Computed values

## BiIn3Te2 (110) (I4/mmm)
r2SCAN+rVV10 results
work function Φ: 4.35 eV

## Y3In (10-11) (P63/mmc)
r²SCAN results
work function Φ: 3.09 eV

## BaSn3 (P63/mmc), (10-10) surface
r²SCAN results
work function Φ: 2.58 eV

## Sc6Rh2Sn (100) (Immm)
r²SCAN results
work function Φ: 2.89 eV